Calculated properties

Crystal	Symmetry	Method	Density of states at the Fermi level [per eV per atom]
CaFe2Al10	Cmcm	r²SCAN	0.20
ordered Hf0.25Zr0.75Sb	R3, no. 146	r²SCAN	0.42
CuNi	Cm, no. 8	r²SCAN	0.80
NiCo3P4	Pm, no. 6	r²SCAN	0.47